First-principles data

Calculations on the etch step (*Ge)SiHCl2 + HCl(g) → *GeH + SiHCl3(g) (HCl breaking the last Si-Ge back bond) on H/Ge(111) at a coverage of one H on every top-layer Ge atom (cell area 1.25 nm²) with RPBE//r2SCAN+rVV10 (remark: not checked against measurements) yield an adsorption energy E_ads before reaction (negative = exothermic) of 0.06 eV, an overall reaction energy (isolated reactants to isolated products) of -0.81 eV, an E(adsorbed products) − E(separated reactants) of -0.60 eV and an energy required to desorb the volatile reaction product of -0.21 eV.
With HSE06-D3(BJ)//r2SCAN+rVV10, we obtain for the reaction CoCp(CO)2 → Co(C5H5)(CO)* + CO (neutral ligand's displacement) on α-cristobalite SiO2(101) with 4.9 single silanols per nm² (1.63 nm² cell) (remark: not checked against measurements) an E_ads before reaction (negative = bound) of -0.81 eV, a reaction energy ΔE, separated reactants → separated products of 1.16 eV, an energy of reaction from isolated reactants to isolated products, at the best site identified of 1.10 eV, a reaction energy to the adsorbed product state, referenced to the separated reactants, before desorption of 0.96 eV and an energy needed to release the adsorbed product into the gas phase of 0.20 eV.
Calculations on the reaction Ga(C2H5)3(g) → Ga(C2H5)2* + C2H5* (dissociative adsorption; Ga(C2H5)2 goes to the Si rest atom and C2H5 to the Si adatom) at an adatom and the nearest rest atom (bare Si and bare Si) on bare Si(111)-(2×2) surface with adatoms (1.54 nm² supercell) with HSE06-D3(BJ)//r2SCAN+rVV10 (remark: not checked against measurements) yield an E_ads before reaction (negative = bound) of -1.50 eV and an E_rxn (product vs. separated reactants) of -3.09 eV.
Calculations on the ligand transfer F* + SiCl4 → Cl* + SiFCl3, which hands Cl to a top Li atom (originally bonded to 5 F) on LiF surface with (100) orientation (1.18 nm² supercell) with r2SCAN+rVV10 (remark: not checked against measurements) yield an E_ads before reaction (negative = bound) of -0.41 eV, an overall reaction energy, separated reactants to separated products of -0.25 eV, a reaction energy to the adsorbed products, referenced to the separated reactants, excluding desorption of -0.64 eV and an energy of the desorbed gaseous product relative to its adsorbed state of 0.39 eV.
With HSE06-D3(BJ)//r2SCAN+rVV10, we obtain for the ligand transfer O* + NbCl5 → O-NbCl4* + Cl*, which hands Cl to a top Al atom (originally bonded to 3 O) on bare amorphous Al2O3 surface (1.11 nm² supercell) (remark: not checked against measurements; a ligand has nearly transferred in the adsorbed state; one patch of a glass that a learned potential made) an E_ads before reaction (negative = bound) of -3.01 eV.
Calculations on the reaction H2O(g) → OH* + H* (dissociative adsorption) at the two atoms of one dimer (bare As and bare As) on clean InAs(001)-β2(2×4) (the dimer is a top one, 2.96 nm² cell) with rev-vdW-DF2//r2SCAN+rVV10 (remark: not checked against measurements; the adsorbed state is at another site) yield an E_ads before reaction (negative = bound) of -0.62 eV.
Calculations on the reaction N-H* + Cu(dmap)2 → N-Cu(dmap)* + Hdmap (first ligand exchange; dmap = 1-dimethylamino-2-propoxo) on β-Si3N4(0001) with 6.0 NH2 and 6.0 NH per nm² (1.50 nm² cell) with HSE06-D3(BJ)//r2SCAN+rVV10 with a ωB97M-V cluster correction (remark: not checked against measurements) yield an E_ads before reaction (negative = bound) of -0.98 eV, a reaction energy ΔE, separated reactants → separated products of 0.58 eV, a reaction energy to the adsorbed product state, referenced to the separated reactants, before desorption of -0.14 eV and an energy needed to release the adsorbed product into the gas phase of 0.72 eV.
Calculations on the etch step (*Ge)2(*SiH)Ge• + CHF3(g) → (*Ge)2(*SiH)GeF + CHF2(g) (the dangling bond taking F from CHF3) on dimerized Si0.5Ge0.5(100)-(2×1) with all dimer atoms singly capped by hydrogen (cell area 1.22 nm²) with HSE06-D3(BJ)//r2SCAN+rVV10 (remark: not checked against measurements; one random arrangement of the alloy) yield an adsorption energy E_ads before reaction (negative = exothermic) of -0.17 eV, an overall reaction energy (isolated reactants to isolated products) of 0.70 eV, an E(adsorbed products) − E(separated reactants) of 0.54 eV and an energy required to desorb the volatile reaction product of 0.16 eV.
Calculations on the etch step CH3F(g) → CH3 (on 3 Ta) + F (on 3 Ta) (CH3F breaking its C-F bond) on adsorbate-free Ta(110) (1.23 nm² supercell) with r2SCAN+rVV10 (remark: not checked against measurements) yield an E_ads before reaction (negative = bound) of -0.46 eV and a product energy with respect to the separated reactants of -3.90 eV.
Calculations on the reaction O-H* + InCl3 → O-InCl2* + HCl (first ligand exchange) on hydroxylated bixbyite In2O3(111), with 3.4 bridging OH per nm² (1.78 nm² cell) with HSE06-D3(BJ)//r2SCAN+rVV10 (remark: not checked against measurements) yield an E_ads before reaction (negative = bound) of -2.81 eV, a reaction energy ΔE, separated reactants → separated products of -0.57 eV, an energy of reaction from isolated reactants to isolated products, at the best site identified of -0.93 eV, a reaction energy to the adsorbed product state, referenced to the separated reactants, before desorption of -1.06 eV and an energy needed to release the adsorbed product into the gas phase of 0.49 eV.
With HSE06-D3(BJ)//r2SCAN+rVV10, we obtain for the reaction SiH4(g) + H* → SiH3* + H2(g) (exchange with a surface group; the molecule's Si atom gives one of its own H atoms to the leaving group, and takes the surface's) at a surface Sn atom next to Ge on H-terminated Ge(001)-(2×1) (2.56 nm² supercell) (remark: not checked against measurements) an E_ads before reaction (negative = bound) of -0.30 eV, a reaction energy ΔE, separated reactants → separated products of -0.42 eV, a reaction energy to the adsorbed product state, referenced to the separated reactants, before desorption of -0.50 eV and an energy needed to release the adsorbed product into the gas phase of 0.08 eV.